crystal, space group, functional, remark, energy of mixing from TaCo and NbCo in the Cmcm structure [meV/atom]
Ta5Nb3Co8, Cm, r2SCAN+rVV10, doubtful: it includes the strain energy of another functional's geometry, 0.694
monoclinic ordered Ta0.375Nb0.625Co, Cm, HSE06 hybrid DFT, doubtful: it includes the strain energy of another functional's geometry, -0.415